Calculated properties

formula & symmetry & theory & ΔE$_f$ [eV per atom] \\
\hline
triclinic C$_{28}$H$_{36}$S$_2$ & P$\bar{1}$, triclinic & r2SCAN+rVV10 & -0.10 \\
rhombohedral Rh$_2$Ba$_3$O$_9$ & R$\bar{3}$c, rhombohedral & r²SCAN & -1.80 \\
tetragonal AuAg$_2$La$_3$ & P4/mmm, tetragonal & r²SCAN & -0.45 \\
rhombohedral ordered Bi$_2$Te$_{1.5}$S$_{1.5}$ & R3m, rhombohedral & r2SCAN+rVV10 & -0.35 \\
tetragonal Zn$_2$Pt$_3$Mo & P4/mmm, tetragonal & r²SCAN & -0.52 \\
trigonal Hg$_2$NaCs$_3$F$_8$ & P$\bar{3}$m1, trigonal & r²SCAN & -2.33 \\
tetragonal Cu$_2$SrGe$_2$ & P4/nmm, tetragonal & r²SCAN & -0.36 \\
benitoite-type TlGe$_3$TaO$_9$ & - & r²SCAN & -2.05 \\